| compound | space group | case | theory | remark | result |
|---|---|---|---|---|---|
| Hf monomer on bare MgO(100) | - | - | HSE06//r2SCAN+rVV10 | the same calculation in r2SCAN+rVV10 missed its lab check on barriers; assumes that the spin changes freely along the path | hopping barrier along the easiest diffusion direction 0.753 eV |
| t-ZrO₂ (101) slab in vacuum (P42/nmc, 6 cation layers) | - | indexed on a 3.6 × 3.6 × 5.2 Å cell, 1×2 cell, bare, doped with 1 Si for Zr per 91 Å² cell, dopants in the second cation layer | r2SCAN on r2SCAN+rVV10 geometries | not checked against measurements | Si incorporation energy with uptake of α-cristobalite SiO2 and release of monoclinic ZrO₂ 0.647 eV per Si; doping-induced change in the vacuum level difference (dopant-side surface minus opposite surface) 0.08 eV |
| amorphous In-Ga-Zn oxide (In:Ga:Zn = 2:3:1) | - | O atom (bonded to 2 Ga and 1 Zn at 1.87 to 1.94 Å), defect-free, quenched sample 4 | r²SCAN | such values missed their lab check; a learned potential made the glass; the sign means little, as η is near 1 | C_Q (e²qQ/h) of ¹⁷O 5.43 MHz; asymmetry parameter of the nuclear quadrupole interaction 0.96 |
| the aqueous oxidation of the Ge-Ge bond of GeH2(GeH3)-GeH3 (a cluster model of germanium) by HO2⁻ | - | 2 further explicit waters, etchant at 1 mol/L, one-step oxidation | r2SCAN-D4/SMD//B3LYP-D4 | this method missed its lab check; the change with temperature is unreliable; ωB97M-V's barriers for Ge and SiGe are far above those from measured etch rates | base-10 logarithm of the per-bond Eyring rate in s⁻¹ at 80 °C and an etchant concentration of 1 mol L⁻¹ -0.1 |
| cubic ScAl intermetallic | Pm-3m | vacancy-mediated migration of cadmium, on Al's site, paired with a vacancy of Al | optB86b-vdW on r2SCAN geometries | the same calculation in r2SCAN missed its lab check; the whole cell distorts, so it may depend on the cell's size; an upper bound | diffusion activation energy at constant vacancy concentration 2.50 eV |
| wurtzite AlN | P6₃mc | rhenium substituting for aluminum (Re_Al), charge -1, spin 5/2, about C3v symmetry, nucleus: Al with 4 N at 1.88 to 1.90 Å, 5.3 Å from the atom with the most spin, mean of 6 alike | r2SCAN on HSE06 geometries | the isotropic part lacks core polarization | isotropic hyperfine parameter a for ²⁷Al 1.71 MHz; b(²⁷Al) = (A_∥ − A_iso)/2 0.20 MHz |
| orthorhombic LuPdGe (lutetium palladium germanide) | Imm2 | r2SCAN structure, axes a < c < b | LAK + Boltzmann transport with a constant relaxation time | the same calculation in r2SCAN missed its lab check on Hall coefficients for a constant mean free path; so anisotropic that a polycrystal's value can lie far from the mean | ordinary low-field Hall coefficient R_H for B ∥ a at 295 K (negative for electrons) 6.20 ×10⁻¹⁰ m³/C; ordinary low-field Hall coefficient R_H for B ∥ b at 295 K (negative for electrons) 13.6 ×10⁻¹⁰ m³/C; initial slope dρ_H/dB of the ordinary Hall resistivity at 295 K for B ∥ c (negative if electron-like) 8.35 ×10⁻¹⁰ m³/C; ordinary Hall effect (OHE) coefficient averaged over orientations at 295 K (weak field, negative for electrons) 9.39 ×10⁻¹⁰ m³/C |
| In(acac)3 adsorbed on hydroxylated bixbyite In2O3(111), with 3.4 bridging OH per nm² | - | coverage 0.56 per nm², intact | r2SCAN+rVV10 | partly dissociated, with a bond stretched by over 18%; a bond of the surface opens | adsorbate charge state from Bader charge analysis (net charge, electron gain negative) -0.10 e; vacuum level shift ΔE_vac due to adsorption -0.31 eV |
| surface reaction SiH₃N(CH₃)₂* → SiH₂N(CH₃)₂* + H* on silicon-terminated NbSi₂(10-12) precovered with 7.8 CH₃/nm² | - | 1.53 nm² cell | rev-vdW-DF2 | the surface itself rearranges; may include a further rebuilding of the surface; getting through the layer probably has a higher barrier | length of the breaking Si-H bond in the transition state 2.27 Å; abs(ν_imag) at the TS, rigid slab 401 cm^-1; Bader charge on the adsorbate in the transition state (net) -0.63 e; zero-point energy contribution to the forward activation barrier -0.05 eV |
| an O vacancy with added Cl near the interface of Al2SiO5 on GaN(0001) | - | 0.8 Å into the amorphous Al2SiO5 from interface 1, the Ga face, (0001), of GaN against Al2SiO5 | HISS | one site in one model; not checked against measurements | binding energy of Cl relative to a free Cl atom (positive if bound), charge state +1 before and after binding 3.71 eV; E_b vs. free Cl atom (E_F = E_c of GaN, > 0 if bound) 2.94 eV |
| a-In-Ga-O (cation ratio In:Ga = 1:2) | - | O atom (bonded to 1 In and 3 Ga; 3.44 Å from the defect) at an O vacancy (charge 0; the missing O was bonded to 1 In and 2 Ga; nearest metals Ga at 1.6 Å, In at 1.7 Å, Ga at 1.9 Å, Ga at 3.0 Å and Ga at 3.4 Å) | LAK on r2SCAN geometries | such values missed their lab check; a learned potential made the glass | C_Q (e²qQ/h) of ¹⁷O 1.94 MHz |
| amorphous SiO₂ with 4.1 OH/nm² | - | band of the Hf-N stretch of N bonded to two C and Hf (mixed with the rock of CH3 bonded to N; symmetric N-C stretch of CH3 bonded to N; one mode per cell) at the reacting site before the step O-H* + (O)2Hf(C5H5)(NMe2)* → (O)3Hf(C5H5)* + HNMe2 (earlier: HfCp(NMe2)3 binds at O-H and loses NMe2 as HNMe2, then the grafted group loses NMe2 as HNMe2 to another O-H), 1.5 nm² cell | rev-vdW-DF2 | not checked against measurements; one small patch, and a learned potential made the glass | absolute IR intensity A per cell (E-field perpendicular to the surface) 1.3 km/mol |
| tetragonal MoSi₂ (molybdenum silicide) | I4/mmm | cleavage through a sheet of Ti on Mo sites in the (001) plane, C11b structure, 2.44 Ti per nm² or 1 per 4 primitive cells of the plane, neutral cell, cut between atomic planes 1.33 Å apart, with Si outermost on both sides | r²SCAN | not checked against measurements | change in work of separation per Ti solute atom vs. the undoped crystal, without surface relaxation -0.50 eV; theoretical cohesive strength for rigid-block separation 33.8 GPa; relative change in peak traction with respect to the pure crystal -4.4 % |
| cubic Y₂O₃ | - | zinc substituting for yttrium (Zn_Y), on the Y site with 6 O neighbours at a mean 2.28 Å, net spin 1 μB at charge 0 and 0 μB at charge -1 | DD-r2SCAN + one-dimensional multiphonon theory with HSE06 coupling | the same atoms are lower as another defect; the host also self-traps holes; from an extrapolated curve; such values missed their lab check badly, and real capture can be far faster | hole capture cross section by direct multiphonon emission at room temperature for the defect in charge state -1 2.5e-15 cm² |
| ZrO₂ (polar orthorhombic, No. 29) doped with Ta on 6.25% of cation sites and N on 3.12% of anion sites | - | stress-free, one quasi-random Zr30Ta2O62N2 cell, uniform polarization reversal through the tetragonal structure | PBEsol | the same calculation in r2SCAN+rVV10 missed its lab check; real films switch at far lower fields | E_c,int from the path's maximum slope, forward direction 10.1 MV/cm; backward intrinsic coercive field (maximum-slope estimate from the switching path) 11.1 MV/cm |
| W2N | I41/amd | free-standing 0.21 nm thick (100) film, 1 atomic layer | r²SCAN | magnetic here, unlike the bulk, perhaps spuriously | Fermi-level DOS per atom 0.759 states/(eV atom) |